We ran DFT (r2SCAN) on polar orthorhombic (Pca21) HfO2 with Pr on 12.5% of the cation sites and compensating vacancies on 3.12% of the O sites (stress-free, one quasi-random Hf28Pr4O62 cell, uniform polarization reversal with oxygen crossing the cation planes, through Pbcm) (remark: the same calculation in r2SCAN+rVV10 missed its lab check; the polar phase is strongly distorted; includes an atom's hop to another site; real films switch at far lower fields) and found that its intrinsic switching field from the maximum slope of the energy path, forward is 16.8 MV/cm and its intrinsic Ec from the steepest slope of the path (backward) is 18.7 MV/cm.